1. amorphous InGaZnO_x (In/Ga/Zn molar ratio 2/1/3), O atom (bonded to 2 In and 1 Zn; 2.86 Å from the defect) at interstitial H (charge -1; as H on metal; nearest metals Zn at 1.6 Å, Zn at 1.7 Å, Zn at 2.8 Å, Zn at 2.8 Å and Ga at 3.0 Å): r²SCAN (remark: not checked against measurements; a learned potential made the glass; usually not the lowest form at this charge; without the cell's charged background, about 0.2 eV higher per unit of positive charge; with the core hole its sign may differ) initial-state O 1s core-level binding energy shift relative to the O average in the defect-free film -0.43 eV, O 1s BE shift (initial state only, same atom, defective minus pristine) -0.16 eV